With r2SCAN, we obtain for high quartz (SiO2) (+1.5% axial strain along [1-100] at fixed cross-section) a calculated band gap of 6.22 eV. As measured, unstrained SiO2 (quartz, P3121) has a band gap of 9.0 eV (approximate).
Calculations on ZnSiN2 (space group R3m, #160) ((0001) plane strained biaxially by -3%, remaining dimensions unchanged) with PBE yield a frequency of the lowest Γ-point optical mode (negative values denote imaginary frequencies) of 157.9 1/cm.
With PBEsol, we obtain for NaIO2F2 (space group Cmcm) (+1.2% biaxial strain in the (010) plane) a static εr of 8.8.
With PBEsol, we obtain for CoCuRh4O8 (space group F-43m, #216) (uniaxial strain ∥ [001]: -0.75%) a net magnetization of 0.25 μB per atom.